Calculated properties

Task: estimate the PBEsol ΔSCF on r²SCAN+rVV10 geometries result for a surface Hf atom (bonded to 6 O; 1.7 Å below the adsorbate-free surface's top heavy atom) beside reacted SiMe3Cl (split into C3H9Si (on N) and Cl (on Hf)) on aminated monoclinic HfO2(001) (bridging NH2: 3.8 nm⁻², bridging OH: 3.8 nm⁻²) (surface coverage 0.95 nm⁻²) (remark: its lab check passed, but had no case like this; the surface is metastable, as it has a lower form; other products may be lower; less sure for a transition metal in a compound).
Answer: core-level Hf 4f7/2 binding-energy shift (relative to the substrate's own line) 0.06 eV